formula & symmetry & case & functional & remark & calculated smallest valence-to-conduction band gap at the same k-point [eV] & experiment \\
\hline
tetragonal Si3GeSn2 & I-4m2, tetragonal & +2% biaxial strain in the (001) plane & PBEsol+SOC & doubtful: the gap is so narrow that the bands may be crossed or inverted & 0.035 & - \\
triclinic CaMg3P2N6 & P1, triclinic & - & HISS+SOC & - & 6.179 & - \\
tetragonal MgSe & P42/mnm, tetragonal & - & HISS & - & 4.061 & MgSe (zinc blende, F-43m): band gap 4.05 eV (300 K) \\
trigonal BaCa2P2 & P-3m1, trigonal & - & HSE06 hybrid DFT & - & 2.283 & - \\
rhombohedral BaMgS2O8 & R-3, rhombohedral & - & DFT-LDA & - & 6.082 & - \\
monoclinic In3Ga2P4Sb & Cm, monoclinic & - & HSE06 hybrid DFT & - & 1.178 & - \\
hexagonal Ba2CaCl6 & P-62m, hexagonal & - & HSE06 hybrid DFT & - & 5.476 & - \\
trigonal RbCaSbI6 & P312, trigonal & +1.5% biaxial strain in the (0001) plane, other dimensions held & DD-r2SCANH & - & 4.177 & - \\
orthorhombic CsKAuAs & Ama2, orthorhombic & on the lattice of RbKAuAs & HSE06 hybrid DFT & - & 1.682 & - \\
orthorhombic LiTlCl2 & Cmcm, orthorhombic & -3% biaxial strain in the (010) plane & DFT-LDA & - & 3.424 & - \\
SbSBr & C2/m & - & DD-r2SCANH & - & 2.657 & SbSBr (Pnma): optical gap 2.2 eV (approximate, light absorption) \\
rhombohedral InAlN2 & R-3m, rhombohedral & +3.6% biaxial strain in the (0001) plane & HSE06 hybrid DFT & - & 2.775 & Al0.5In0.5N (alloy, wurtzite, P63mc): optical gap 2.56 eV (film, sputtered on sapphire, degenerate n-type 10^20-10^21 cm-3, Burstein-Moss shifted) \\